[DFT (r2SCAN)] Ta at the (10-12)[1-210] symmetric tilt grain boundary in hcp Ru, substituting for Ru, 5.84 solute atoms per nm²: minimum Ta-Ru internuclear distance = 2.59 Å, nearest-neighbor Ta-Ta distance (shortest) = 2.70 Å, Bader charge of the Ta solute = 1.10 e, additional expansion perpendicular to the boundary plane vs. the clean boundary = 0.14 Å